RPBE//rev-vdW-DF2 gives the reaction Rh(EtCp)(cod)* → Rh(cyclo[CH2CH2CHCHCH2CHCHCH])(EtCp)* + H* on Rh(211) (cod: 1,5-cyclooctadiene) (remark: an adsorbate's ring lies on the surface, and has nearly left its metal; the reactant is unbound in this method, so this means little) an activation barrier from the adsorbed reactant of 0.51 eV.
optB88-vdW//rev-vdW-DF2 predicts that the reaction Ru(hfac)2(CO)2* → Ru(CF3C(O)CC(CF3)O)(hfac)(CO)2* + H* on Ru(0001) precovered with 0.6 hfac per nm² (1.59 nm² cell, hfac: hexafluoroacetylacetonate) (remark: the same calculation in rev-vdW-DF2 missed its lab check on clean surfaces' barriers; an adsorbed state may be short-lived) has an activation barrier from the adsorbed reactant of 0.95 eV.
rev-vdW-DF2 predicts that the reaction C6H6* → cyclo[CCHCHCHCHCH]* + H* on Si-terminated Mo3Si(110) precovered with 17.7 Si per nm² (slab area 1.35 × 10⁻¹⁴ cm² per cell) (remark: this method missed its lab check on clean surfaces' barriers; the search may have missed a lower arrangement of the layer) has an activation barrier from the adsorbed reactant of 1.09 eV, an energy of the transition state relative to the gas-phase reactant of 0.46 eV and an energy of the transition state less that on the clean surface, both relative to the gas of -0.03 eV.
rev-vdW-DF2 predicts that the splitting of surface-bound Ta(NH$_{2}$)Br$_{5}$ into surface-bound TaBr$_{5}$ and NH$_{2}$ on the nitrogen-terminated (10$\bar{1}$1) face of the epsilon phase of TaN (remark: this method missed its lab check; the path may rise further; only an estimate, as no saddle converged; a reactant or product has no intact minimum; further bonds break past the saddle) has an activation barrier from the adsorbed reactant of 0.43 eV.
optB88-vdW//rev-vdW-DF2 gives the reaction Si2Cl6* → 2 SiCl3* on Si-terminated tetragonal MoSi2(112) precovered with 1.8 C6H6 per nm² (slab area 1.65 × 10⁻¹⁴ cm² per cell) (remark: the same calculation in rev-vdW-DF2 missed its lab check on clean surfaces' barriers; only an estimate, as no saddle converged; further bonds break past the saddle) an activation barrier from the adsorbed reactant of 1.07 eV and an energy of the transition state relative to the gas-phase reactant of 0.09 eV.
optB88-vdW//rev-vdW-DF2 gives the reaction CO2* → CO* + O* on Ni-terminated δ-Ni2Si(100) (axes b < a < c) precovered with 5.7 CO per nm² (slab area 1.05 × 10⁻¹⁴ cm² per cell) (remark: the same calculation in rev-vdW-DF2 missed its lab check on clean surfaces' barriers; the layer rearranges into a higher form than its reference, and a lower one may exist) an activation barrier from the adsorbed reactant of 0.72 eV, a reverse activation barrier from the separately adsorbed products of 1.42 eV and an energy of the transition state relative to the gas-phase reactant of 0.37 eV.
r2SCAN+rVV10//rev-vdW-DF2 gives H elimination from adsorbed SiHCl$_{3}$ to adsorbed SiCl$_{3}$ on Si-terminated PtSi(011) (lattice axes b < a < c) carrying 5.1 F/nm² (slab area 1.58 × 10⁻¹⁴ cm² per cell) (remark: the same calculation in rev-vdW-DF2 missed its lab check on clean surfaces' barriers) an activation barrier from the adsorbed reactant of 0.80 eV and an energy of the transition state relative to the gas-phase reactant of 0.37 eV.
rev-vdW-DF2 gives the reaction Sc(Me-amd)Cp2* → Sc(cyclo[CCHCHCHCH])(Me-amd)(Cp)* + H* on Al/Sc-terminated Al3Sc(111) precovered with 2.0 Me-amd per nm² (2.03 nm² cell, Me-amd: N,N'-dimethylacetamidinate) (remark: this method missed its lab check on clean surfaces' barriers) an activation barrier from the adsorbed reactant of 1.28 eV.
r2SCAN+rVV10//rev-vdW-DF2 predicts that the reaction Al(CH3)3* → Al(CH3)2* + CH3* on Al/Cu-terminated η2-CuAl(001) (axes b < c < a) (remark: the same calculation in rev-vdW-DF2 missed its lab check) has an activation barrier from the adsorbed reactant of 0.11 eV and an energy of the transition state relative to the gas-phase reactant of -1.40 eV.
r2SCAN+rVV10//rev-vdW-DF2 predicts that the reaction Ir(acac)(CO)2* → Ir(CO)2* + acac* on Ir(111) precovered with 23.0 B per nm² (1.61 nm² cell, acac: acetylacetonate) (remark: the same calculation in rev-vdW-DF2 missed its lab check on clean surfaces' barriers; the layer has a lower arrangement that the search missed; the search may have missed a lower arrangement of the layer; DFT didn't follow the whole path) has an activation barrier from the adsorbed reactant of 0.79 eV, an energy of the transition state relative to the gas-phase reactant of -2.04 eV and an energy of the transition state less that on the clean surface, both relative to the gas of 0.36 eV.
rev-vdW-DF2 gives the reaction Cu(C2H4)* → Cu* + C2H4* on Al/Cu-terminated θ-CuAl2(101) (remark: this method missed its lab check) an activation barrier from the adsorbed reactant of 0.48 eV.
rev-vdW-DF2 predicts that the reaction CH3CH(CH3)NCHCH* → CH3C(CH3)NCHCH* + H* on Al-terminated NiAl(100) (remark: this method missed its lab check) has an activation barrier from the adsorbed reactant of 0.87 eV.